DFT results

We ran r2SCAN+rVV10 on a slab model of the monoclinic Hf₀.₅Zr₀.₅O₂ (001) surface (P21/c, free-standing, 6 cation layers) (planes alternating Hf and Zr, 2×1 in-plane supercell, unpassivated, 2 Sm substituting Hf plus 1 O vacancy per 53 Å² surface cell, dopants in the second cation layer from the lower-vacuum-level face of the undoped film) (remark: not checked against measurements) and found that its mean bond-vector displacement upon doping in cation plane 1, counted from the undoped film's higher-vacuum-level face is 0.05 angstrom, its mean bond-vector displacement upon doping in cation plane 2, counted from the undoped film's higher-vacuum-level face is 0.06 angstrom, its mean bond-vector displacement upon doping in cation plane 3, counted from the undoped film's higher-vacuum-level face is 0.10 angstrom, its mean bond-vector displacement upon doping in cation plane 4, counted from the undoped film's higher-vacuum-level face is 0.24 angstrom, its mean bond-vector displacement upon doping in cation plane 5, counted from the undoped film's higher-vacuum-level face is 0.71 angstrom and its mean bond-vector displacement upon doping in cation plane 6, counted from the undoped film's higher-vacuum-level face is 0.59 angstrom.

We ran r2SCAN+rVV10 on an unsupported 6-cation-layer (100) slab cleaved from ferroelectric o-ZrO₂ (Pca21) (c-axis polarization, clean 1×2 cell, 1 substitutional Al on Zr and 1 interstitial H per 51 Å² cell, dopants in the surface layer of cations) (remark: not checked against measurements; the doped film is only metastable) and found that its mean bond-vector displacement upon doping in cation plane 1 from the face nearest the dopants is 0.38 angstrom, its mean bond-vector displacement upon doping in cation plane 2 from the face nearest the dopants is 0.20 angstrom, its mean bond-vector displacement upon doping in cation plane 3 from the face nearest the dopants is 0.08 angstrom, its mean bond-vector displacement upon doping in cation plane 4 from the face nearest the dopants is 0.04 angstrom, its mean bond-vector displacement upon doping in cation plane 5 from the face nearest the dopants is 0.02 angstrom and its mean bond-vector displacement upon doping in cation plane 6 from the face nearest the dopants is 0.02 angstrom.

When a free-standing (101) film of 6 cation layers cut from tetragonal (P42/nmc) Hf0.5Zr0.5O2 (indexed on a 3.6 × 3.6 × 5.2 Å cell, Hf and Zr in alternate planes, with 2 H2O taken up on each face, doped with 1 Ge for Hf per 45 Å² cell, dopants in the middle layers) is calculated with r2SCAN+rVV10 (remark: not checked against measurements; sensitive to the arrangement of H), the mean bond-vector displacement upon doping in cation plane 1, counted from the undoped film's higher-vacuum-level face is 0.06 angstrom, the mean bond-vector displacement upon doping in cation plane 2, counted from the undoped film's higher-vacuum-level face is 0.15 angstrom, the mean bond-vector displacement upon doping in cation plane 3, counted from the undoped film's higher-vacuum-level face is 0.23 angstrom, the mean bond-vector displacement upon doping in cation plane 4, counted from the undoped film's higher-vacuum-level face is 0.14 angstrom, the mean bond-vector displacement upon doping in cation plane 5, counted from the undoped film's higher-vacuum-level face is 0.06 angstrom and the mean bond-vector displacement upon doping in cation plane 6, counted from the undoped film's higher-vacuum-level face is 0.07 angstrom.

We ran r2SCAN+rVV10 on an unsupported 6-cation-layer (111) slab cleaved from ferroelectric o-Hf₀.₅Zr₀.₅O₂ (Pca21) (polar axis c, Hf and Zr in alternate planes, with 1 × (OH⁻ added on the positive face and H⁺ added on the negative face), doped with 2 Gd for Hf and 1 O vacancy per 45 Å² cell, dopants in the outermost cation layer at the polarization's negative face) (remark: not checked against measurements; includes a lasting rearrangement of the host) and found that its mean change on doping in the bond vectors of cation layer 1, counted from the polarization's positive face is 0.00 angstrom, its mean change on doping in the bond vectors of cation layer 2, counted from the polarization's positive face is 0.00 angstrom, its mean change on doping in the bond vectors of cation layer 3, counted from the polarization's positive face is 0.00 angstrom, its mean change on doping in the bond vectors of cation layer 4, counted from the polarization's positive face is 0.02 angstrom, its mean change on doping in the bond vectors of cation layer 5, counted from the polarization's positive face is 0.11 angstrom and its mean change on doping in the bond vectors of cation layer 6, counted from the polarization's positive face is 0.64 angstrom.

When a free-standing (100) film of 6 cation layers cut from β (C2/m) Ga2O3 (indexed on a 12.2 × 3.0 × 5.8 Å cell, 2×1 cell, bare, doped with 1 Sc for Ga per 35 Å² cell, dopants in the outermost cation layer) is calculated with r2SCAN+rVV10 (remark: not checked against measurements), the mean bond-vector displacement upon doping in cation plane 1 from the face nearest the dopants is 0.08 angstrom, the mean bond-vector displacement upon doping in cation plane 2 from the face nearest the dopants is 0.02 angstrom, the mean bond-vector displacement upon doping in cation plane 3 from the face nearest the dopants is 0.01 angstrom, the mean bond-vector displacement upon doping in cation plane 4 from the face nearest the dopants is 0.00 angstrom, the mean bond-vector displacement upon doping in cation plane 5 from the face nearest the dopants is 0.00 angstrom and the mean bond-vector displacement upon doping in cation plane 6 from the face nearest the dopants is 0.00 angstrom.

When a free-standing (101) film of 6 cation layers cut from tetragonal (P42/nmc) ZrO2 (indexed on a 3.6 × 3.6 × 5.2 Å cell, bare, doped with 2 In for Zr and 1 O vacancy per 45 Å² cell, dopants in the outermost cation layer) is calculated with r2SCAN+rVV10 (remark: not checked against measurements), the mean bond-vector displacement upon doping in cation plane 1 from the face nearest the dopants is 0.53 angstrom, the mean bond-vector displacement upon doping in cation plane 2 from the face nearest the dopants is 0.26 angstrom, the mean bond-vector displacement upon doping in cation plane 3 from the face nearest the dopants is 0.08 angstrom, the mean bond-vector displacement upon doping in cation plane 4 from the face nearest the dopants is 0.02 angstrom, the mean bond-vector displacement upon doping in cation plane 5 from the face nearest the dopants is 0.01 angstrom and the mean bond-vector displacement upon doping in cation plane 6 from the face nearest the dopants is 0.01 angstrom.

When a slab model of the monoclinic ZrO₂ (1̄11) surface (P21/c, free-standing, 6 cation layers) (bare 2×1 supercell of 89 Å² with 2 La substituting for Zr and 1 O vacancy, dopants in cation layer 2 from the surface) is calculated with r2SCAN+rVV10 (remark: not checked against measurements), the mean bond-vector displacement upon doping in cation plane 1 from the face nearest the dopants is 0.20 angstrom, the mean bond-vector displacement upon doping in cation plane 2 from the face nearest the dopants is 0.31 angstrom, the mean bond-vector displacement upon doping in cation plane 3 from the face nearest the dopants is 0.10 angstrom, the mean bond-vector displacement upon doping in cation plane 4 from the face nearest the dopants is 0.05 angstrom, the mean bond-vector displacement upon doping in cation plane 5 from the face nearest the dopants is 0.02 angstrom and the mean bond-vector displacement upon doping in cation plane 6 from the face nearest the dopants is 0.02 angstrom.

When a slab model of the monoclinic ZrO₂ (1̄11) surface (P21/c, free-standing, 6 cation layers) (with 2 H2O taken up on each face, doped with 2 N for O and 1 O vacancy per 44 Å² cell, dopants in the outermost cation layer) is calculated with r2SCAN+rVV10 (remark: not checked against measurements), the mean bond-vector displacement upon doping in cation plane 1 from the face nearest the dopants is 0.33 angstrom, the mean bond-vector displacement upon doping in cation plane 2 from the face nearest the dopants is 0.05 angstrom, the mean bond-vector displacement upon doping in cation plane 3 from the face nearest the dopants is 0.02 angstrom, the mean bond-vector displacement upon doping in cation plane 4 from the face nearest the dopants is 0.01 angstrom, the mean bond-vector displacement upon doping in cation plane 5 from the face nearest the dopants is 0.00 angstrom and the mean bond-vector displacement upon doping in cation plane 6 from the face nearest the dopants is 0.00 angstrom.

When a slab model of the monoclinic ZrO₂ (111) surface (P21/c, free-standing, 6 cation layers) (bare film, 1 Zr replaced by Ti per 49 Å², dopants in the first cation layer) is calculated with r2SCAN+rVV10 (remark: not checked against measurements), the mean bond-vector displacement upon doping in cation plane 1 from the face nearest the dopants is 0.21 angstrom, the mean bond-vector displacement upon doping in cation plane 2 from the face nearest the dopants is 0.06 angstrom, the mean bond-vector displacement upon doping in cation plane 3 from the face nearest the dopants is 0.02 angstrom, the mean bond-vector displacement upon doping in cation plane 4 from the face nearest the dopants is 0.01 angstrom, the mean bond-vector displacement upon doping in cation plane 5 from the face nearest the dopants is 0.00 angstrom and the mean bond-vector displacement upon doping in cation plane 6 from the face nearest the dopants is 0.00 angstrom.

We ran r2SCAN+rVV10 on a vacuum-separated HfO₂ (101) slab containing 6 cation planes and constructed from the tetragonal structure (space group P42/nmc) (indexed on a 3.6 × 3.6 × 5.2 Å cell, with 2 H2O taken up on each face, doped with 2 La for Hf and 1 O vacancy per 45 Å² cell, dopants in the second cation layer at the face with the lower vacuum level before doping) (remark: not checked against measurements; sensitive to the arrangement of H) and found that its mean bond-vector displacement upon doping in cation plane 1, counted from the undoped film's higher-vacuum-level face is 0.04 angstrom, its mean bond-vector displacement upon doping in cation plane 2, counted from the undoped film's higher-vacuum-level face is 0.10 angstrom, its mean bond-vector displacement upon doping in cation plane 3, counted from the undoped film's higher-vacuum-level face is 0.24 angstrom, its mean bond-vector displacement upon doping in cation plane 4, counted from the undoped film's higher-vacuum-level face is 0.43 angstrom, its mean bond-vector displacement upon doping in cation plane 5, counted from the undoped film's higher-vacuum-level face is 0.65 angstrom and its mean bond-vector displacement upon doping in cation plane 6, counted from the undoped film's higher-vacuum-level face is 0.72 angstrom.

When a vacuum-separated HfO₂ (101) slab containing 6 cation planes and constructed from the tetragonal structure (space group P42/nmc) (indexed to 3.6 Å × 3.6 Å × 5.2 Å, uncovered surfaces, 1 Si for Hf per 45 Å² of cell area, dopants mid-slab) is calculated with r2SCAN+rVV10 (remark: not checked against measurements), the average bond-vector change from doping in the 1-from-surface cation layer, both-face mean is 0.10 angstrom, the average bond-vector change from doping in the 2-from-surface cation layer, both-face mean is 0.16 angstrom and the average bond-vector change from doping in the 3-from-surface cation layer, both-face mean is 0.26 angstrom.

We ran r2SCAN+rVV10 on an unsupported 6-cation-layer (100) slab cleaved from ferroelectric o-Hf₀.₅Zr₀.₅O₂ (Pca21) (P along c, Hf and Zr in alternate planes, 1×2 periodicity, bare slab, doping 2 La_Hf and 1 V_O per 51 Å², dopant sites in the first cation layer at the face with the lower vacuum level before doping) (remark: not checked against measurements; the doped film is only metastable) and found that its mean bond-vector displacement upon doping in cation plane 1, counted from the undoped film's higher-vacuum-level face is 0.02 angstrom, its mean bond-vector displacement upon doping in cation plane 2, counted from the undoped film's higher-vacuum-level face is 0.03 angstrom, its mean bond-vector displacement upon doping in cation plane 3, counted from the undoped film's higher-vacuum-level face is 0.05 angstrom, its mean bond-vector displacement upon doping in cation plane 4, counted from the undoped film's higher-vacuum-level face is 0.16 angstrom, its mean bond-vector displacement upon doping in cation plane 5, counted from the undoped film's higher-vacuum-level face is 0.41 angstrom and its mean bond-vector displacement upon doping in cation plane 6, counted from the undoped film's higher-vacuum-level face is 0.97 angstrom.

When a vacuum-separated HfO₂ (101) slab containing 6 cation planes and constructed from the tetragonal structure (space group P42/nmc) (planes indexed in a 3.6 Å × 3.6 Å × 5.2 Å cell, no surface passivation, 1 substitutional Mg (Hf site, top cation layer) and 1 vacant O site per 45 Å² cell) is calculated with r2SCAN+rVV10 (remark: not checked against measurements; includes the doped film's leaving its phase), the mean bond-vector displacement upon doping in cation plane 1 from the face nearest the dopants is 0.54 angstrom, the mean bond-vector displacement upon doping in cation plane 2 from the face nearest the dopants is 0.49 angstrom, the mean bond-vector displacement upon doping in cation plane 3 from the face nearest the dopants is 0.50 angstrom, the mean bond-vector displacement upon doping in cation plane 4 from the face nearest the dopants is 0.50 angstrom, the mean bond-vector displacement upon doping in cation plane 5 from the face nearest the dopants is 0.50 angstrom and the mean bond-vector displacement upon doping in cation plane 6 from the face nearest the dopants is 0.49 angstrom.

When a free-standing (101)-oriented anatase TiO₂ film (I41/amd, 6 cation layers thick) (p(2×1), clean surfaces, 1 Ce on Ti sites per 39 Å², dopants in the top cation layer) is calculated with r2SCAN+rVV10 (remark: not checked against measurements), the mean bond-vector displacement upon doping in cation plane 1 from the face nearest the dopants is 0.27 angstrom, the mean bond-vector displacement upon doping in cation plane 2 from the face nearest the dopants is 0.06 angstrom, the mean bond-vector displacement upon doping in cation plane 3 from the face nearest the dopants is 0.02 angstrom, the mean bond-vector displacement upon doping in cation plane 4 from the face nearest the dopants is 0.01 angstrom, the mean bond-vector displacement upon doping in cation plane 5 from the face nearest the dopants is 0.01 angstrom and the mean bond-vector displacement upon doping in cation plane 6 from the face nearest the dopants is 0.00 angstrom.

We ran r2SCAN+rVV10 on a free-standing (101) film of 6 cation layers cut from tetragonal (P42/nmc) HfO2 (indexed on a 3.6 × 3.6 × 5.2 Å cell, bare, doped with 2 Gd for Hf and 1 O vacancy per 45 Å² cell, dopants in the middle layers) (remark: not checked against measurements; the doped film is only metastable) and found that its average bond-vector change from doping in the 1-from-surface cation layer, both-face mean is 0.19 angstrom, its average bond-vector change from doping in the 2-from-surface cation layer, both-face mean is 0.29 angstrom and its average bond-vector change from doping in the 3-from-surface cation layer, both-face mean is 0.24 angstrom.

When a slab model of the monoclinic HfO₂ (001) surface (P21/c, free-standing, 6 cation layers) (2×1 in-plane supercell, bare slab, 2 Nd replacing Hf plus 1 O vacancy in a 53 Å² cell, dopants in the topmost cation layer) is calculated with r2SCAN+rVV10 (remark: not checked against measurements; includes a lasting rearrangement of the host), the mean bond-vector displacement upon doping in cation plane 1 from the face nearest the dopants is 0.85 angstrom, the mean bond-vector displacement upon doping in cation plane 2 from the face nearest the dopants is 0.21 angstrom, the mean bond-vector displacement upon doping in cation plane 3 from the face nearest the dopants is 0.09 angstrom, the mean bond-vector displacement upon doping in cation plane 4 from the face nearest the dopants is 0.04 angstrom, the mean bond-vector displacement upon doping in cation plane 5 from the face nearest the dopants is 0.03 angstrom and the mean bond-vector displacement upon doping in cation plane 6 from the face nearest the dopants is 0.02 angstrom.

When an unsupported 6-cation-layer slab model of the rutile (P42/mnm) GeO₂ (110) surface (2×1 lateral cell (36 Å²), no adsorbates, 1 substitutional Si at Ge sites, dopants in the subsurface cation layer) is calculated with r2SCAN+rVV10 (remark: not checked against measurements), the mean bond-vector displacement upon doping in cation plane 1 from the face nearest the dopants is 0.03 angstrom, the mean bond-vector displacement upon doping in cation plane 2 from the face nearest the dopants is 0.05 angstrom, the mean bond-vector displacement upon doping in cation plane 3 from the face nearest the dopants is 0.02 angstrom, the mean bond-vector displacement upon doping in cation plane 4 from the face nearest the dopants is 0.01 angstrom, the mean bond-vector displacement upon doping in cation plane 5 from the face nearest the dopants is 0.00 angstrom and the mean bond-vector displacement upon doping in cation plane 6 from the face nearest the dopants is 0.00 angstrom.

We ran r2SCAN+rVV10 on an unsupported 6-cation-layer (100) slab cleaved from ferroelectric o-HfO₂ (Pca21) (clean 1×2 slab, polar direction c, 1 V_O and 2 substitutional Sm on Hf sites per 51 Å² cell, dopants in cation layer 2 (surface = 1)) (remark: not checked against measurements) and found that its mean bond-vector displacement upon doping in cation plane 1 from the face nearest the dopants is 0.43 angstrom, its mean bond-vector displacement upon doping in cation plane 2 from the face nearest the dopants is 0.37 angstrom, its mean bond-vector displacement upon doping in cation plane 3 from the face nearest the dopants is 0.11 angstrom, its mean bond-vector displacement upon doping in cation plane 4 from the face nearest the dopants is 0.03 angstrom, its mean bond-vector displacement upon doping in cation plane 5 from the face nearest the dopants is 0.01 angstrom and its mean bond-vector displacement upon doping in cation plane 6 from the face nearest the dopants is 0.01 angstrom.

We ran r2SCAN+rVV10 on a free-standing wurtzite (P6_3mc) ZnO(0001) slab with 7 cation layers (2×2 supercell, 2 OH⁻ added on the face P points toward and 2 H⁺ on the opposite face, 1 substitutional Ca_Zn per 36 Å² in the outermost cation layer of that opposite face) (remark: not checked against measurements) and found that its mean change on doping in the bond vectors of cation layer 1, counted from the polarization's positive face is 0.00 angstrom, its mean change on doping in the bond vectors of cation layer 2, counted from the polarization's positive face is 0.00 angstrom, its mean change on doping in the bond vectors of cation layer 3, counted from the polarization's positive face is 0.00 angstrom, its mean change on doping in the bond vectors of cation layer 4, counted from the polarization's positive face is 0.01 angstrom, its mean change on doping in the bond vectors of cation layer 5, counted from the polarization's positive face is 0.02 angstrom and its mean change on doping in the bond vectors of cation layer 6, counted from the polarization's positive face is 0.03 angstrom.

We ran r2SCAN+rVV10 on an unsupported 6-cation-layer (100) slab cleaved from ferroelectric o-HfO₂ (Pca21) (polarization along the c axis, 1×2 cell, bare, 1 Hf replaced by Zr per 51 Å² cell, dopants in the second cation layer) (remark: not checked against measurements) and found that its mean bond-vector displacement upon doping in cation plane 1 from the face nearest the dopants is 0.01 angstrom, its mean bond-vector displacement upon doping in cation plane 2 from the face nearest the dopants is 0.02 angstrom, its mean bond-vector displacement upon doping in cation plane 3 from the face nearest the dopants is 0.01 angstrom, its mean bond-vector displacement upon doping in cation plane 4 from the face nearest the dopants is 0.00 angstrom, its mean bond-vector displacement upon doping in cation plane 5 from the face nearest the dopants is 0.01 angstrom and its mean bond-vector displacement upon doping in cation plane 6 from the face nearest the dopants is 0.00 angstrom.

We ran r2SCAN+rVV10 on a free-standing (101) film of 6 cation layers cut from tetragonal (P42/nmc) HfO2 (indexed on a 3.6 × 3.6 × 5.2 Å cell, bare, doped with 1 Ca for Hf and 1 O vacancy per 45 Å² cell, dopants in the second cation layer) (remark: not checked against measurements; the doped film is only metastable) and found that its mean bond-vector displacement upon doping in cation plane 1 from the face nearest the dopants is 0.52 angstrom, its mean bond-vector displacement upon doping in cation plane 2 from the face nearest the dopants is 0.37 angstrom, its mean bond-vector displacement upon doping in cation plane 3 from the face nearest the dopants is 0.15 angstrom, its mean bond-vector displacement upon doping in cation plane 4 from the face nearest the dopants is 0.05 angstrom, its mean bond-vector displacement upon doping in cation plane 5 from the face nearest the dopants is 0.02 angstrom and its mean bond-vector displacement upon doping in cation plane 6 from the face nearest the dopants is 0.01 angstrom.

When a free-standing (-111) film of 6 cation layers cut from monoclinic (P21/c) HfO2 (bare, doped with 1 Al for Hf and 1 F for O per 44 Å² cell, dopants in the middle layers) is calculated with r2SCAN+rVV10 (remark: not checked against measurements), the average bond-vector change from doping in the 1-from-surface cation layer, both-face mean is 0.02 angstrom, the average bond-vector change from doping in the 2-from-surface cation layer, both-face mean is 0.04 angstrom and the average bond-vector change from doping in the 3-from-surface cation layer, both-face mean is 0.15 angstrom.

When a slab model of the monoclinic ZrO₂ (1̄11) surface (P21/c, free-standing, 6 cation layers) (clean film with 1 Ba on the Zr sublattice and 1 O vacancy per cell (A = 44 Å²), Ba in the center layers) is calculated with r2SCAN+rVV10 (remark: not checked against measurements), the average bond-vector change from doping in the 1-from-surface cation layer, both-face mean is 0.03 angstrom, the average bond-vector change from doping in the 2-from-surface cation layer, both-face mean is 0.07 angstrom and the average bond-vector change from doping in the 3-from-surface cation layer, both-face mean is 0.37 angstrom.